{"formula": "LaPtAl4Ge2", "sg": "R-3m", "xc": "r²SCAN+rVV10", "mass density [g/cm^3]": 6.00, "energy relative to the most stable decomposition products [meV/atom]": -65, "E_coh [eV/atom]": 4.94, "DOS at the Fermi level [per eV per atom]": 0.19}
{"formula": "CsSn2B3O9", "sg": "R-3c", "xc": "a learned potential, on a structure that the potential relaxed and DFT didn't", "volume after relaxation with a machine-learning interatomic potential instead of DFT [Å^3/atom]": 13.20, "ΔE_f with both energy and relaxation from an ML potential instead of DFT [eV/atom]": -2.292, "ML-potential decomposition energy (negative if stable, structure relaxed by the potential and not by DFT) [meV/atom]": 139}
{"formula": "K2PtS2", "sg": "Immm", "xc": "r²SCAN+rVV10", "electron density-of-states effective mass [m_e]": 3.22, "smallest principal value of the conduction-band effective mass tensor [m_e]": 0.36, "maximum directional electron effective mass [m_e]": 28.06, "CB to CB+1 separation ΔE at the CBM k-point [eV]": 2.47, "hole density-of-states effective mass [m_e]": 5.44, "hole effective mass in the lightest direction [m_e]": 0.82}
{"formula": "cesium platinide", "sg": "P6_3/mmc", "xc": "DFT-r2SCAN", "mass density [g/cm^3]": 6.71, "E_coh [eV/atom]": 2.43}
{"formula": "Ti4CN3", "sg": "Pm-3m", "xc": "anisotropic Eliashberg theory in PBEsol", "critical temperature within the anisotropic Migdal–Eliashberg formalism [K]": 4.2}
{"formula": "BePdS2", "sg": "P-4m2", "case": "start: r²SCAN", "xc": "GW (G0W0 from r²SCAN)", "theoretical energy gap [eV]": 1.6}
{"formula": "Ti3Te4", "sg": "P6_3/m", "xc": "DFT-PBEsol", "heat of formation [eV/atom]": -0.8}
{"formula": "YPdZn", "sg": "Pnma", "xc": "DFT-r2SCAN", "volume [Å^3/atom]": 19}
{"formula": "LiIr2Sb", "sg": "Fm-3m", "case": "element: Sb", "xc": "PBEsol, harmonic", "softest optical mode frequency at q = 0 in GGA-PBEsol (negative if unstable) [cm^-1]": 134, "highest zone-centre vibrational frequency in PBEsol neglecting LO–TO splitting [cm^-1]": 415, "lowest cell-doubling zone-boundary phonon frequency from PBEsol (imaginary frequencies given as negative) [cm^-1]": 74, "maximum phonon frequency (PBEsol) [cm^-1]": 428}
{"formula": "monosodium phosphoramidate", "sg": "P6_3", "xc": "DFT-HSE06", "theoretical energy gap [eV]": 7.1}
{"formula": "ZnBr2O4", "sg": "I-42d", "xc": "DFT-r2SCAN", "theoretical energy gap [eV]": 2.2}
{"formula": "NiPtGe", "sg": "P4/nmm", "xc": "DFT-PBEsol", "electrical resistivity of a square nanowire 8 nm wide at 300 K [uOhm cm]": 49.7}
{"formula": "Sr2H2IBr", "sg": "P4mm", "xc": "r²SCAN+rVV10", "total (electronic + ionic) dielectric constant": 8}
{"formula": "La3Sb", "sg": "Pm-3m", "xc": "r²SCAN+rVV10", "mass density [g/cm^3]": 7.28, "E_coh [eV/atom]": 4.62, "DOS at the Fermi level [per eV per atom]": 1.11}
{"formula": "Sc2ZrO5", "sg": "P-1", "xc": "DFT (LDA)", "theoretical smallest direct band-gap energy E_g,dir [eV]": 3.80}
{"formula": "NbIr3", "sg": "Pm-3m", "xc": "PET-OMAD, quasi-harmonic to first order (on a structure that the potential relaxed and DFT didn't)", "average linear thermal expansion coefficient at 300 K (machine-learning potential) [×10⁻⁶ K⁻¹]": 6.8, "mean linear thermal expansion coefficient from 300 to 1000 K predicted by a machine-learning potential [×10⁻⁶ K⁻¹]": 7.0, "average Grüneisen parameter at 300 K from a machine-learning potential": 2.36, "linear thermal expansion coefficient along the a axis at 300 K from a machine-learning potential [×10⁻⁶ K⁻¹]": 6.8, "MLIP-predicted axial thermal expansion coefficient α_b at 300 K [×10⁻⁶ K⁻¹]": 6.8, "coefficient of linear thermal expansion parallel to c at 300 K (machine learning force field) [×10⁻⁶ K⁻¹]": 6.8}
{"formula": "CsMg4SnSb2", "sg": "P4/mmm", "case": "wavelength: 633, thickness: 10", "xc": "DFT-r2SCAN", "C*": 18, "solar absorptivity of a planar surface [%]": 70, "visible light transmittance of a 10 nm thick film [%]": 76, "bandwidth of hyperbolic dispersion [eV]": 0.00}
{"formula": "Li2NiMnO4", "sg": "I-4m2", "xc": "r²SCAN+U", "magnetic moment per atom [Bohr magnetons per atom]": 0.6}
{"formula": "Cs2Pd3S4", "sg": "Fmmm", "xc": "DFT-HSE06", "theoretical energy gap [eV]": 2.4}
{"formula": "YNi2GeP", "sg": "I4mm", "xc": "DFT-r2SCAN", "mass density [g/cm^3]": 6.92, "energy relative to the most stable decomposition products [meV/atom]": 4, "E_coh [eV/atom]": 5.06, "DOS at the Fermi level [per eV per atom]": 0.42}
{"formula": "Y2TcSi2", "sg": "C2/m", "xc": "DFT-r2SCAN", "magnetic moment per atom [Bohr magnetons per atom]": 0.0}
{"formula": "Li2ZnO2", "sg": "P-3m1", "xc": "DFT-r2SCAN", "mass density [g/cm^3]": 4.30, "energy relative to the most stable decomposition products [meV/atom]": 58, "E_coh [eV/atom]": 3.87}
{"formula": "Lu2PdPt", "sg": "Fm-3m", "xc": "DFT-r2SCAN", "solar absorptivity of a planar surface [%]": 33, "−ε_1/ε_2 at 633 nm": 1.07, "reflectance R at λ = 633 nm [%]": 65, "daylight transmittance at a film thickness of 10 nm [%]": 54, "reflectivity difference ΔR between polarisations at λ = 633 nm [points]": 0, "imaginary part of the interband dielectric function averaged over 800–2500 nm": 20.2}
{"formula": "KCu10Se2", "sg": "P4/mmm", "xc": "DFT-PBEsol", "resistivity ρ at 300 K [uOhm cm]": 18}
{"formula": "La3Pt4Zn4", "sg": "Immm", "xc": "isotropic Eliashberg theory in r²SCAN", "superconducting transition temperature from isotropic Eliashberg theory [K]": 0.5}
{"formula": "Lu5YNiCu3", "sg": "Cm", "xc": "DFT-r2SCAN", "volume [Å^3/atom]": 22}
{"formula": "CaLu2Te4", "sg": "P2/m", "xc": "DFT-HSE06", "theoretical energy gap [eV]": 1.2}
{"formula": "NaCl-type mercury polonide", "xc": "r²SCAN+rVV10", "magnetic moment per atom [Bohr magnetons per atom]": 0.0}
{"formula": "Ba4Cd2SbAs3", "sg": "Cm", "xc": "DFT-HSE06", "theoretical energy gap [eV]": 1.1}
{"formula": "Cd5Te4Cl2", "sg": "C2", "xc": "r²SCAN+rVV10", "volume [Å^3/atom]": 32}
{"formula": "NaZnP", "sg": "P4/nmm", "xc": "DFT-r2SCAN", "remark": "without LO-TO splitting", "top zone-centre optical mode [cm^-1]": 301}
{"formula": "rock salt MoH", "xc": "DFT-r2SCAN", "volume [Å^3/atom]": 9}